Computed values

Q: What does LDA give for a sheet of TiSnS4 (space group C2/m) (3 layers) (remark: doubtful)?
A: The average DOS within approximately ±0.2 eV of the Fermi level is 0.199 states/eV per atom.

Task: estimate the PBE0@PBE result for the (001) surface of LaLuO3 (lanthanum lutetium oxide) (space group P2_1/m) (13.3 Å thick layer).
Answer: theoretical band gap 4.92 eV
In the lab, bulk LaLuO3 (perovskite, Pnma) shows an optical gap of 5.6 eV.

Q: What does r2SCAN+D3(BJ) give for Se_{N} in β-gallium nitride (substitution level 1/16) (remark: doubtful: it includes the strain energy of another functional's geometry)?
A: The substitutional energy is 3.08 eV.

Q: What does LDA give for W2Te3S (space group Cm)?
A: The conduction-band effective mass is 0.62 m_e.

Q: What does r2SCAN+rVV10 give for a nanosheet of BN (boron nitride) (space group P-6m2) (3-layer-thick film)?
A: The ionization potential is 6.02 eV.

Q: What does PBEsol give for InTl2GaSe4 (space group P2/m)?
A: The shortest interatomic distance is 2.642 Å.

Q: What does PBE give for MgCd2SeTe2 (space group P3m1)?
A: The conduction-band effective mass is 0.10 m_e.

Task: estimate the PBEsol result for ilmenite-type nickel titanate(0001) (18.1 Å thick layer).
Answer: work function Φ 6.71 eV

Task: estimate the PBEsol result for MgZn2O3 (space group Cm).
Answer: a-axis length 11.78 Å, cell parameter along the b axis 3.259 Å and c 7.644 Å

Task: estimate the r2SCAN result for Al_{Hf} in Mg2GeHfO6 (space group R3) (substitution level 1/4).
Answer: a-axis length 5.090 Å, c 13.80 Å, mean distance between the dopant and its 6 nearest neighbours 1.938 Å and ΔV_atom/V_atom -1.833 %

Q: What does WC give for the (10-10) surface of LaYO3 (space group R32) (3.5 Å film)?
A: The CBM depth below vacuum is 1.10 eV.

Q: What does LDA give for Al2AsBi (space group R3m)?
A: The V/N is 26.4 Å³ per atom.

Task: estimate the PET-OMat-S (machine-learned potential) result for CaLa3In4 (space group I4mm).
Answer: Voigt–Reuss–Hill shear modulus 22.33 GPa, VRH Young's modulus 57.14 GPa, frequency of the highest optical mode at Γ in the computed cell 158.9 cm^-1, ΔE_mix vs. I4/mmm CaIn and I4/mmm LaIn -7.505 meV/atom, Poisson's ratio (Voigt–Reuss–Hill average) 0.279 and longitudinal sound velocity vl (polycrystalline) 3.416 km/s

Q: What does PBEsol give for YLuSc2O6 (space group R3)?
A: The a-axis length is 5.516 Å, the c is 14.46 Å, the ρ_calc is 5.883 g/cm^3, the average nearest-neighbor distance is 2.125 Å and the average distance between Sc and its 6 nearest neighbours is 2.140 Å.

Q: What does r2SCAN give for a sheet of InGaSeTe (space group R3m) (2 layers) (remark: doubtful)?
A: The ionization potential is 5.88 eV.

Task: estimate the PET-OMat-S+D3(BJ) (machine-learned potential) result for the (11-20) surface of InGaSb2 (space group P3m1) (4.5 Å film).
Answer: surface energy 0.49 J m⁻²

Task: estimate the PBE result for ordered Sc0.75Al0.25N (space group Pmmm).
Answer: V/N 10.9 Å³ per atom

Q: What does r2SCAN give for Zr2TaC (space group P63/mmc)?
A: The average DOS within approximately ±0.4 eV of the Fermi level is 0.776 states/eV per atom.

Task: estimate the PBEsol result for Al_{Si} (next to 2 Ge and 2 Si) in ordered Si0.5Ge0.5 (space group I-4m2) (substitution level 1/15).
Answer: substitutional energy 0.64 eV

Q: What does PBEsol give for a neutral Si interstitial in Mg6SiGe2 (space group Immm) (36-atom cell, from the pure elements)?
A: The formation enthalpy is 2.00 eV.

Task: estimate the MACE-MPA-0 (machine-learned potential) result for Co2MnWP2 (space group Pmn21).
Answer: Voigt–Reuss–Hill shear modulus 100.8 GPa, VRH Young's modulus 252.7 GPa, frequency of the highest optical mode at Γ in the computed cell 412.1 cm^-1 and ΔE_mix vs. Pnma CoWP and Pnma CoMnP 22.60 meV/atom

Task: estimate the PBE result for a sheet of GeSb2Te4.
Answer: theoretical widest band gap in the vicinity of the Fermi level 0.367 eV and theoretical E_LUMO − E_HOMO 0.367 eV

Q: What does PBEsol give for ordered Li2Se0.25S0.75 (space group Pm-3m)?
A: The reciprocal of the direction-averaged inverse hole effective mass is 0.657 m_e, the Voigt–Reuss–Hill shear modulus is 31.71 GPa, the VRH Young's modulus is 75.31 GPa, the frequency of the highest optical mode at Γ in the computed cell is 507.1 cm^-1, the ΔE_mix vs. Fm-3m Li2Se and Fm-3m Li2S is 5.031 meV/atom and the Poisson's ratio (Voigt–Reuss–Hill average) is 0.188.

Task: estimate the PBE result for Ga3Al2P4As (space group R3m).
Answer: lowest zone-center optical phonon frequency (negative if imaginary) 50.12 cm^-1